Computed values

Q: What does r²SCAN+U give for MoInMnF6 (P-31c)?
A: The energy separation between the spin-up and spin-down valence band maxima is 0.59 eV and the CBM offset between the two spin channels is 0.32 eV.

Task: estimate the r²SCAN+rVV10 result for NpRa2S6 (P42/nmc).
Answer: energy separation between the spin-up and spin-down valence band maxima 0.23 eV and CBM offset between the two spin channels 0.67 eV

Task: estimate the r²SCAN+U result for SnNpTlBr6 (P-31c).
Answer: energy separation between the spin-up and spin-down valence band maxima 0.37 eV and CBM offset between the two spin channels 0.43 eV

Q: What does r²SCAN+U give for MnFeCrO4 (P4122)?
A: The energy separation between the spin-up and spin-down valence band maxima is 0.91 eV and the CBM offset between the two spin channels is 1.69 eV.

Q: What does r2SCAN meta-GGA give for CmSiS3 (P21/c)?
A: The energy separation between the spin-up and spin-down valence band maxima is 0.10 eV and the CBM offset between the two spin channels is 0.41 eV.

Task: estimate the r²SCAN+U result for LaTi4P6O24 (P1).
Answer: energy separation between the spin-up and spin-down valence band maxima 2.86 eV and CBM offset between the two spin channels 0.01 eV

Task: estimate the r²SCAN+U result for Sr2UAmO6 (P21/c).
Answer: energy separation between the spin-up and spin-down valence band maxima 2.32 eV and CBM offset between the two spin channels 1.49 eV

Task: estimate the r²SCAN+U result for RaMn2F6 (P-31m).
Answer: energy separation between the spin-up and spin-down valence band maxima 3.33 eV and CBM offset between the two spin channels 0.58 eV

Q: What does r²SCAN+U give for RbTl2WF6 (C2/m)?
A: The energy separation between the spin-up and spin-down valence band maxima is 2.76 eV and the CBM offset between the two spin channels is 0.07 eV.

Task: estimate the r²SCAN+U result for Na6VF8 (Fm-3m).
Answer: energy separation between the spin-up and spin-down valence band maxima 5.19 eV and CBM offset between the two spin channels 0.16 eV

Task: estimate the r²SCAN+U result for MoNa2F6 (P42/mnm).
Answer: energy separation between the spin-up and spin-down valence band maxima 2.89 eV and CBM offset between the two spin channels 1.15 eV

Q: What does r²SCAN+rVV10 give for neptunium(IV) bromide (NpBr4) (P2/c)?
A: The energy separation between the spin-up and spin-down valence band maxima is 0.45 eV and the CBM offset between the two spin channels is 0.91 eV.